PBEsol on HSE06 geometries run on monoclinic HfO2 in P21/c, Sn on Hf's site next to W on Hf's site, charge +1, spin 1/2, about C1 symmetry, nucleus: Sn with 6 O at 2.02 to 2.17 Å, part of the defect, 3.65 Å from the atom with the most spin finished: net spin on the atom (in its Voronoi cell) = 0.004 electrons
PBEsol on HSE06 geometries run on 4H-SiC in P63mc, F on C's site next to Ge on Si's site, 4H polytype, charge 0, spin 1/2, on the hexagonal site of Si and the quasi-cubic site of C, about C1 symmetry, nucleus: Si with 4 C at 1.89 to 1.90 Å, 2.66 Å from the atom with the most spin finished: net spin on the atom (in its Voronoi cell) = 0.062 electrons